Simulation summary

monoclinic La$_{2}$NiAg (P2$_{1}$/m), neutral Ag antisite on the La site (next to 3 Ag and 4 Ni), periodic cell with 32 atoms | r2SCAN+SOC | electronic DOS in a window of about ±0.4 eV centered on the Fermi energy 0.805 states/eV per atom
trigonal LiZrMn$_{2}$Se$_{6}$ (P$\bar{3}$m1) | HSE06 | electronic DOS in a window of about ±0.4 eV centered on the Fermi energy 0.238 states/eV per atom | spin polarisation near the Fermi level 96.16 % | maximum spin magnetic moment on a single atom 4.054 Bohr magnetons
Fe6Co5Pd (P-3m1), Au substituting for Co (site 3 of 3), 1 in 15 | PBEsol | electronic DOS in a window of about ±0.4 eV centered on the Fermi energy 0.926 states/eV per atom | spin polarisation near the Fermi level -67.13 % | total spin moment m$_{s}$ of the cell 75.54 Bohr magnetons | maximum spin magnetic moment on a single atom 2.808 Bohr magnetons
tetragonal Pd$_{7}$AgSe$_{2}$ (I4/mmm), neutral Pd vacancy (12-fold site), periodic cell with 30 atoms | PBEsol | electronic DOS in a window of about ±0.4 eV centered on the Fermi energy 0.621 states/eV per atom
α-iron disilicide | r²SCAN | electronic DOS in a window of about ±0.4 eV centered on the Fermi energy 0.386 states/eV per atom
tetragonal Hf$_{4}$Ir$_{3}$Cu (I4/mmm), Zr at the Hf position, 25% Zr-doped | r2SCAN+SOC | electronic DOS in a window of about ±0.4 eV centered on the Fermi energy 0.562 states/eV per atom
trigonal Pt$_{3}$Cu$_{2}$ (P$\bar{3}$m1), Zn at the Cu position, 1-in-14 replacement | PBEsol | electronic DOS in a window of about ±0.4 eV centered on the Fermi energy 0.796 states/eV per atom
tetragonal Ba$_{2}$PdAu$_{3}$Zn$_{4}$ (P$\bar{4}$m2) | MS1 | electronic DOS in a window of about ±0.4 eV centered on the Fermi energy 0.448 states/eV per atom
orthorhombic GeSi$_{6}$C (Amm2), Bi at the Ge position, 1-in-4 replacement | r2SCAN+SOC | electronic DOS in a window of about ±0.4 eV centered on the Fermi energy 0.117 states/eV per atom
monoclinic Pt$_{3}$Pd$_{2}$Ga (C2/m) | HSE06 | electronic DOS in a window of about ±0.4 eV centered on the Fermi energy 0.691 states/eV per atom
trigonal Sc$_{3}$CoAl$_{3}$Sn$_{2}$ (P31m), neutral Al vacancy, periodic cell with 27 atoms | r²SCAN | electronic DOS in a window of about ±0.4 eV centered on the Fermi energy 0.384 states/eV per atom
orthorhombic TaCo (Cmcm) | HSE06 | electronic DOS in a window of about ±0.4 eV centered on the Fermi energy 0.646 states/eV per atom
Sr2IrCd2 (C2/m) | HSE12s | electronic DOS in a window of about ±0.4 eV centered on the Fermi energy 0.431 states/eV per atom
cubic perovskite SrFeO3 (Pm-3m), Nb substituting for Sr, 1 in 8 | HSE06 (remark: doubtful: the cell isn't fully relaxed) | electronic DOS in a window of about ±0.4 eV centered on the Fermi energy 0.044 states/eV per atom | spin polarisation near the Fermi level 99.86 % | total spin moment m$_{s}$ of the cell 35 Bohr magnetons | maximum spin magnetic moment on a single atom 4.049 Bohr magnetons
Ca2Ir2GaAl (C2/c), Au substituting for Ir, 1 in 8 | r2SCAN+SOC | electronic DOS in a window of about ±0.4 eV centered on the Fermi energy 0.405 states/eV per atom
monoclinic Sn$_{6}$InGe$_{23}$C$_{6}$ (Cm) | r²SCAN | electronic DOS in a window of about ±0.4 eV centered on the Fermi energy 0.112 states/eV per atom
cubic ordered In$_{0.25}$Ga$_{0.75}$P (Pm$\bar{3}$m) | TPSS | electronic DOS in a window of about ±0.4 eV centered on the Fermi energy 0.456 states/eV per atom
rhombohedral K$_{4}$PtP$_{2}$ (R$\bar{3}$m), neutral Pt antisite on the P site, periodic cell with 28 atoms | BEEF-vdW | electronic DOS in a window of about ±0.4 eV centered on the Fermi energy 0.714 states/eV per atom
monoclinic AlSbSe$_{4}$ (C2/m), neutral Sb vacancy, periodic cell with 36 atoms | r2SCAN+D3(BJ) | electronic DOS in a window of about ±0.4 eV centered on the Fermi energy 0.194 states/eV per atom
Sr2Ir2GaSi (P4mm) | PBEsol | electronic DOS in a window of about ±0.4 eV centered on the Fermi energy 0.475 states/eV per atom
monoclinic In$_{7}$As$_{5}$Sb$_{2}$ (C2/m), S at the Sb position, 1-in-4 replacement | rev-vdW-DF2 | electronic DOS in a window of about ±0.4 eV centered on the Fermi energy 0.457 states/eV per atom
hexagonal NbAu$_{2}$ (P6/mmm), Y at the Nb position, 1-in-9 replacement | PBEsol | electronic DOS in a window of about ±0.4 eV centered on the Fermi energy 0.324 states/eV per atom
tetragonal Ti$_{2}$MoAl (P4/mmm), neutral Mo vacancy, periodic cell with 32 atoms | MS-B86bl | electronic DOS in a window of about ±0.4 eV centered on the Fermi energy 0.754 states/eV per atom
tetragonal TaAu$_{4}$ (I4/mmm) | LDA | electronic DOS in a window of about ±0.4 eV centered on the Fermi energy 0.439 states/eV per atom
triclinic Sc$_{2}$Hf$_{2}$N$_{3}$ (P$\bar{1}$), neutral Sc antisite on the Hf site, periodic cell with 28 atoms | HSE06 | electronic DOS in a window of about ±0.4 eV centered on the Fermi energy 0.252 states/eV per atom
orthorhombic TaVSi (Pnma) | HSE06 | electronic DOS in a window of about ±0.4 eV centered on the Fermi energy 0.300 states/eV per atom
trigonal Mo$_{2}$CuAl$_{9}$ (P312), neutral Mo vacancy (next to 12 Al), periodic cell with 36 atoms | HSE12 | electronic DOS in a window of about ±0.4 eV centered on the Fermi energy 0.315 states/eV per atom
YPtAuIn (F-43m) | MVS | electronic DOS in a window of about ±0.4 eV centered on the Fermi energy 0.459 states/eV per atom
tetragonal Hf$_{4}$Ni$_{3}$P$_{8}$ (P$\bar{4}$m2), Te at the P position (site 3 of 4), 12.5% Te-doped | r²SCAN | electronic DOS in a window of about ±0.4 eV centered on the Fermi energy 0.389 states/eV per atom
hexagonal ZrNb$_{2}$N$_{3}$ (P$\bar{6}$m2) | HSE06 | electronic DOS in a window of about ±0.4 eV centered on the Fermi energy 0.228 states/eV per atom
monoclinic Ti$_{2}$Mo$_{4}$Si$_{5}$ (C2/c), As at the Si position (next to 6 Mo, 3 Si and 1 Ti), 1-in-20 replacement | HSE06 | electronic DOS in a window of about ±0.4 eV centered on the Fermi energy 0.419 states/eV per atom
hexagonal MgZr$_{6}$Sn (P$\bar{6}$m2), neutral Zr vacancy (site 2 of 2), periodic cell with 24 atoms | PBEsol | electronic DOS in a window of about ±0.4 eV centered on the Fermi energy 0.996 states/eV per atom